First-principles data

The reaction SiF4(g) → SiF3* + F* (dissociative adsorption) at two bonded surface atoms (bare Ge and bare Ge) on otherwise H-terminated Ge(110) (1.36 nm² surface cell) was studied in r²SCAN+rVV10, where its length of the newly formed Si-Ge bond in the product equals 2.37 angstrom and its length of the newly formed F-Ge bond in the product equals 1.77 angstrom.